DFT results

## chalcopyrite Ga0.5Al0.5N, +1.6% (100) biaxial strain
PBEsol on HSE06 bands+SOC results
remark: doubtful
hole mobility at 300 K (mean over directions): 63.32 cm²/(V s)
hole mobility at 300 K (in the strained plane, on average): 55.76 cm²/(V s)
hole mobility at 300 K (normal to the strained plane): 78.45 cm²/(V s)
measured: Ga0.5Al0.5N (alloy, wurtzite, P63mc): hole mobility 2.7 cm²/(V s) (film, 2.2e+17 carriers per cm³, p-type, Mg-doped, on AlN/sapphire template)

## SnSiGe2 [P-4m2], -2.25% biaxial strain in the (001) plane
PBEsol on HSE06 bands+SOC results
remark: doubtful
hole mobility at 300 K (mean over directions): 4035 cm²/(V s)
hole mobility at 300 K (normal to the strained plane): 3943 cm²/(V s)

## ordered Ge0.25Si0.75 [P-6m2, No. 187], -3% (0001) biaxial strain
PBEsol on HSE06 bands+SOC results
remark: doubtful
hole mobility at 300 K (mean over directions): 3829 cm²/(V s)
hole mobility at 300 K (in the strained plane, on average): 5033 cm²/(V s)

## MgSnN2 [I-42d, No. 122], -1% uniaxial deformation along [100]
PBEsol on HSE06 bands+SOC results
remark: doubtful
hole mobility at 300 K (mean over directions): 30.32 cm²/(V s)
hole mobility at 300 K (along the stress): 32.52 cm²/(V s)
hole mobility at 300 K (across the stress, on average): 29.21 cm²/(V s)

## TaPtAl [F-43m], -2.4% uniaxial strain along [110]
PBEsol on HSE06 bands+SOC results
hole mobility at 300 K (mean over directions): 692.6 cm²/(V s)
hole mobility at 300 K (along the stress): 701.0 cm²/(V s)
hole mobility at 300 K (across the stress, on average): 688.4 cm²/(V s)

## cubic Li3Sb, +2% (001) biaxial strain
PBEsol on HSE06 bands+SOC results
remark: doubtful: the differences between the cells may be largely numerical noise or rounding
hole mobility at 300 K (mean over directions): 99.36 cm²/(V s)
hole mobility at 300 K (in the strained plane, on average): 100.5 cm²/(V s)
hole mobility at 300 K (normal to the strained plane): 97.04 cm²/(V s)

## Ga3AlN4 [I-42m]
PBEsol on HSE06 bands+SOC results
remark: doubtful
hole mobility at 300 K (mean over directions): 59.15 cm²/(V s)
hole mobility at 300 K (in the basal plane): 59.49 cm²/(V s)
hole mobility at 300 K (along c): 58.48 cm²/(V s)
hole mobility at 300 K (along the stress): 58.48 cm²/(V s)
hole mobility at 300 K (across the stress, on average): 59.49 cm²/(V s)

## ordered AlP0.5Sb0.5 [R3m, No. 160]
PBEsol on HSE06 bands+SOC results
remark: doubtful: the k-mesh, or the interpolation on it, may be too coarse
hole mobility at 300 K (mean over directions): 638.7 cm²/(V s)
hole mobility at 300 K (in the basal plane): 894.8 cm²/(V s)
hole mobility at 300 K (along c): 126.6 cm²/(V s)